LiAgAl2Te4 (I-4) | LDA | C13: 36.29 GPa | C33: 54.44 GPa | C44: 21.26 GPa | Hill-averaged Poisson ratio: 0.338 | vL (polycrystal): 3.588 km/s | polycrystalline shear wave velocity: 1.777 km/s
BaLaZn2Ge2 (P-3m1, no. 164) | PBEsol | lowest optical phonon frequency at Γ (imaginary shown as negative): 66.64 cm⁻¹ | ρph(300 K) in the ab plane: 70.76 μΩ·cm | c-axis ρe-ph at room temperature: 298.9 μΩ·cm | electron-phonon coupling parameter: 0.491 | electronic mean free path ℓ at room temperature: 2.672 nm
HfAlC2 (P4/mmm) | PBEsol | E_form: -0.07 eV atom⁻¹
CsTlIn2Br4 (P2/m), on the lattice of CsTlIn2I4 | r2SCAN | lowest optical phonon frequency at Γ (imaginary shown as negative): -54.46 cm⁻¹ | relative permittivity εr (electronic contribution, averaged over directions): 3.539 | polarization-averaged long-wavelength refractive index: 1.881